Calculated properties

r2SCAN predicts that the (100) surface of TaMo (space group Cmmm) (6.4 Å film) has a density of states within about 0.2 eV of the Fermi energy of 1.563 states/eV per atom.
PBE+D3(BJ) gives a nanosheet of hexagonal HfTe2 (space group #186) (2 layers) a density of states within about 0.2 eV of the Fermi energy of 0.284 states/eV per atom.
revPBE gives tetragonal PdZnZr2 (space group #123) a density of states within about 0.2 eV of the Fermi energy of 0.817 states/eV per atom and an average band velocity magnitude at EF of 3.521 10⁵ m/s.
WC predicts that AuCu3-type Sn3Y(111) surface (space group #221) (8.0 Å film) (remark: doubtful) has a density of states within about 0.2 eV of the Fermi energy of 0.480 states/eV per atom.
PBEsol gives the (100) surface of AuCuAl4 (space group I422) (9.2 Å film) a density of states within about 0.2 eV of the Fermi energy of 0.292 states/eV per atom.
LDA gives CSi2 (space group C2/m) a density of states within about 0.2 eV of the Fermi energy of 0.194 states/eV per atom.
RPBE predicts that orthorhombic NiPtSi2(100) surface (space group #31) (3.5 Å film) has a density of states within about 0.2 eV of the Fermi energy of 0.634 states/eV per atom.
r2SCAN gives a (100)-oriented film of NbSi4W (about 8 Å thick ({001} on the underlying tetragonal axes), with As for the outermost Si) a density of states within about 0.2 eV of the Fermi energy of 0.464 states/eV per atom.